First-principles data

Task: estimate the GFN1-xTB (tight binding) result for rhombohedral Be3MgSeTe3 (R3m, rhombohedral) (-2.4% uniaxial strain along [0001]).
Answer: mean atomic volume 21.5 Å³/atom

Task: estimate the PET-MAD-S 1.6 (machine-learned potential) result for trigonal InAl3N2As2 (P3m1, trigonal).
Answer: mean atomic volume 17.5 Å³/atom

Task: estimate the rVV10 result for HfPtSSe3 (P3m1) (at 3 GPa).
Answer: mean atomic volume 22.0 Å³/atom

Task: estimate the HSE result for monoclinic SrLa2TiO6 (C2/m, monoclinic).
Answer: mean atomic volume 14.5 Å³/atom